DFT results

crystal; symmetry; case; functional; remark; result
amorphous SiO₂ surface with an OH density of 4.1 nm⁻²; -; "reaction O-H* + RuO4 → O-RuO3(OH)* at a full inhibitor layer of octylphosphonic acid (bound by OctPO3H2 + OH* → PC8H18O3* + H2O; 4.1 per nm²), less one molecule per cell,, surface cell area 1.45 nm²"; rev-vdW-DF2//r²SCAN+rVV10; "not checked against measurements; one patch of a glass that a learned potential made; the reference layer relaxed to a lower form; the slab has a lower form"; ΔE_r for forming the adsorbed products from the non-interacting reactants 0.85 eV
clean (112̄0)-oriented InN surface; -; reaction Si (adatom) + In (top layer) → Si (top layer) + In (adatom) (an adatom's exchange into the top layer), 1.40 nm² supercell; rev-vdW-DF2//r²SCAN+rVV10; not checked against measurements; "Δ_rE -2.34 eV; reaction energy to the product at the most stable site found -2.97 eV"
reaction CH₂SiH₃(g) + e⁻ → SiH₂CH₂⁻(g) + H(g); -; parent molecule: silylmethyl radical; B2GP-PLYP-D3(BJ)//ωB97X-D3(BJ); not checked against measurements; E_th (thermochemical, 0 K) 2.30 eV
Ga₂O₃ in the amorphous phase; -; "Ga atom (bonded to 4 O; 3.84 Å from the defect) at an O vacancy holding one H (charge -1; as H on metal; the missing O was bonded to 3 Ga; nearest metals Ga at 1.1 Å, Ga at 1.6 Å, Ga at 2.5 Å, Ga at 3.1 Å and Ga at 3.4 Å)"; LAK on r²SCAN geometries; "such values missed their lab check; a learned potential made the glass; metals trap two of the electrons, and in HSE06 such forms are almost never as stable as charge +1"; ⁷¹Ga C_Q -11.8 MHz
pristine TiN(100); -; "reaction [C4H9S]* + Mo(PhEt)2 → [C4H9S]Mo(PhEt)* + PhEt (Mo(PhEt)2 = bis(ethylbenzene)molybdenum) at a full inhibitor layer of butanethiol (bound by BuSH → C4H9S* + ½ H2; 5.6 per nm²), surface cell area 1.78 nm²"; rev-vdW-DF2//r²SCAN+rVV10; "not checked against measurements; a structure isn't fully relaxed; from a constrained structure, not a true saddle; its electronic state is in doubt; the reference layer relaxed to a lower form"; transition-state energy referenced to the reactants at infinite separation 5.97 eV
regular Al-O bond near the interface of orthorhombic Hf0.5Zr0.5O2(100) on amorphous Al2O3; -; 1.1 Å into the amorphous Al2O3 from interface 1, total charge 0, reaction: Al-O + H2 → Al-H + H-O; HISS + transition-state theory with a kT/h prefactor; "one path at one site in one model; not checked against measurements"; "base-10 logarithm of the zero-point-corrected forward rate in s⁻¹ at 125 °C 3.8; base-10 logarithm of the zero-point-corrected forward rate in s⁻¹ at 400 °C 7.8; log10 k_r (s⁻¹, ZPE-corrected, T = 125 °C) 6.1; log10 k_r (s⁻¹, ZPE-corrected, T = 400 °C) 9.1"
the gas-phase dissociation TaCl4(OtBu)⁺ → TaCl3(OtBu)⁺ + Cl; -; -; ωB97M-V//ωB97X-D3(BJ); not checked against measurements; ΔE_diss(0 K) 0.55 eV
wz-AlN:Mg,Ta with 16.7% Mg and 8.33% Ta as percentages of all cation sites; -; no applied stress, one quasirandom Al₃₆Mg₈Ta₄N₄₈ supercell, single-domain homogeneous reversal by way of the h-BN-type structure; LDA; "the same calculation in r2SCAN+rVV10 missed its lab check; real films switch at far lower fields"; "intrinsic coercive field for forward switching, from the steepest slope of the energy path 17.0 MV/cm; intrinsic E_c from the steepest slope of the path (backward) 15.8 MV/cm"
aqueous species Ni(HO₂)₃(H₂O)₃⁻; -; "octahedral, triplet, ligand bound by 3 O, protonated at O ×3; ligand, in any protonation state: peroxide"; ωB97M-V/SMD//B3LYP-D4 with no outer waters; -; "energy of the highest occupied molecular orbital -8.381 eV; lowest unoccupied molecular orbital (LUMO) energy (state may be diffuse) 0.812 eV; implicit-solvent free energy of solvation -394.0 kJ/mol; dipole moment in the center-of-mass frame 13.41 D"
atomic H adsorbed on fluorinated α-Al2O3(0001), with 5.1 terminal F and 5.1 bridging F per nm²; -; at an adsorbate coverage of 0.73 per square nanometre; r²SCAN+rVV10; -; "Bader net charge on the adsorbed molecule or its fragments 0.01 e; change in vacuum level on adsorption -0.14 eV; magnitude of the net Hirshfeld spin moment on the adsorbate 0.73 μ_B"
the second intermediate in the aqueous cleavage of the Si-O bond of SiF3-OGe(OH)3 (a cluster model of SiGe's oxide) by F⁻; -; "3 further explicit waters, etchant at 1 mol/L, associative path; at this point: adduct"; B3LYP-D4/C-PCM; -; length of the Si–O bond to the leaving group 1.743 Å
gas-phase dissociative ionization e⁻ + CoCp(CNMe) → Co(CNMe)⁺ + Cp + 2 e⁻; -; CNMe: methyl isocyanide; ωB97M-V//ωB97X-D3(BJ); not checked against measurements; E_th (thermochemical, 0 K) 9.29 eV
c-Si; -; oxygen-nitrogen pair (Oᵢ–N_Si), charge -1, C1 symmetry, local vibrational mode: the 3rd highest of 4; r²SCAN; -; ν_harm(¹⁵N) − ν_harm(¹⁴N) for isotopic substitution of the defect N -17.7 cm^-1
I⁺ fragment ion production via e⁻ + SeI₃ → SeI₂ + I⁺ + 2e⁻ in the gas phase; -; -; B2GP-PLYP-D3(BJ)//ωB97X-D3(BJ); not checked against measurements; E_th (thermochemical, 0 K) 10.66 eV
amorphous InGaZnO₄ surface with an OH density of 6.9 nm⁻²; -; "reaction O-H* + O-W(NtBu)2(NMe2)* → (O)2W(NtBu)2* + HNMe2 (later ligand exchange; following O-H* + W(NtBu)2(NMe2)2 → O-W(NtBu)2(NMe2)* + HNMe2; the grafted W is bonded to one O and one OH of the surface), 1.16 nm² supercell"; transition-state theory on RPBE//r²SCAN+rVV10; "r2SCAN+rVV10 missed its lab check on barriers; one patch of a glass that a learned potential made"; "log10[k(100 °C)/s⁻¹] 0.1; log10[k(200 °C)/s⁻¹] 2.8; log10[k(300 °C)/s⁻¹] 4.5; log10[k(400 °C)/s⁻¹] 5.7"
first intermediate in the aqueous cleavage of the B-N bond of B(OH)2-NHB(NH2)2 (a cluster model of boron nitride) by water; -; "3 further explicit waters, in pure water, associative path; at this point: adduct"; B3LYP-D4/C-PCM; -; length of the B–N bond to the leaving group 1.488 Å
HF₂⁻-mediated Ge–Si bond scission in the SiGe model cluster Ge(GeH₃)₂(OH)-SiH₃ in water; -; direct mechanism with no adduct intermediate, 3 additional explicit waters, etchant concentration 1 mol/L; ωB97M-V/SMD//B3LYP-D4; "this method missed its lab check; ωB97M-V's barriers for Ge and SiGe are far above those from measured etch rates"; "Gibbs free energy barrier at 25 °C (largest rise from the reactants or any preceding minimum) 145.3 kJ/mol; log10 k (Eyring, per bond, k in s⁻¹, 25 °C, 1 M etchant) -12.7; log k_2 (Eyring, per bond, k_2 in M⁻¹ s⁻¹, 25 °C, infinite dilution) -12.7"
single gas-phase pair of neutral Kr and Tl atoms; -; stationary Tl atom bombarded by Kr at the stated lab energy, classical treatment, repulsive wall only, lowest state found; scalar-relativistic r²SCAN; not checked against measurements; "−(1/N)(dE/dx)_n at E = 141 eV 319 eV Å²; −(1/N)(dE/dx)_n at E = 423 eV 604 eV Å²; −(1/N)(dE/dx)_n at E = 1410 eV 1140 eV Å²; −(1/N)(dE/dx)_n at E = 4230 eV 1870 eV Å²"
an isolated pair of neutral N and Re atoms; -; lowest electronic state found, head-on collision, by centre-of-mass energy; scalar-relativistic Hartree-Fock; not checked against measurements; "distance of closest approach at 300 eV 0.665 Å; distance of closest approach at 1000 eV 0.4619 Å; distance of closest approach at 3000 eV 0.3113 Å"
H loss from adsorbed Mo(NH₂)(CO)₄ to give Mo(NH)(CO)₄* and H* on β-Mo₂N(001) with Mo/N termination; -; -; optB88-vdW//rev-vdW-DF2; "the same calculation in rev-vdW-DF2 missed its lab check; only an estimate, as no saddle converged"; forward activation barrier from the adsorbed reactant 1.16 eV
chlorine interstitial defect in amorphous In-Ga-Zn oxide of metal composition In:Ga:Zn = 10:1:1; -; at a site where it rests at charge -1 as a chloride ion, with Cl bonded to Ga at 2.30 Å, In at 2.79 Å, In at 2.90 Å, In at 2.93 Å, Fermi level at the conduction band minimum, against ½Cl2; DD-PBE0; "a learned potential made the glass; not checked against measurements; one site in one model; includes a lasting rearrangement of the glass"; E^f (q = -1) -0.68 eV
IrAl; Pm-3m; P migration by the interstitial mechanism; r²SCAN+rVV10 + harmonic transition-state theory on rescaled r²SCAN geometries and vibrations; "not checked against measurements; the real crystal is probably full of vacancies, unlike this ideal one; the small cell strains the interstitial, raising its energy; the small cell strains the saddle, raising its energy; most of the impurity would be trapped at vacancies, so a measured diffusivity would be lower"; "common logarithm of the diffusion constant in m² s⁻¹ at 100 °C -15.4; common logarithm of the diffusion constant in m² s⁻¹ at 400 °C -11.6; common logarithm of the diffusion constant in m² s⁻¹ at 800 °C -9.8; diffusion activation energy Q (from the slope of the Arrhenius plot at 400 °C) 0.63 eV; log₁₀[D₀/(m² s⁻¹)] at 400 °C -6.9"
one additional Ga atom in an amorphous borosilicate network with four B atoms per 15 Si atoms; -; charge: +1, configurational average over supercells; PBEsol on r²SCAN geometries; "not checked against measurements; the glass is a bond-switching model; a lower path may be missing"; E_m for migration 10 Å away from the lowest-energy site 0.60 eV
breaking of the Si-N bond by OH⁻(aq) in SiN_x modeled as the cluster Si(OH)₃-N(SiH₃)₂; -; 3 extra explicit H2O, [etchant] = 1 M, associative pathway; DLPNO-CCSD(T)/CBS//B3LYP-D4 plus ωB97M-V/SMD solvation; "this method missed its lab check; the change with temperature is unreliable; ωB97M-V's Si-N barriers are far below those from measured etch rates"; log10 k (Eyring, per bond, k in s⁻¹, 80 °C, 1 M etchant) 2.4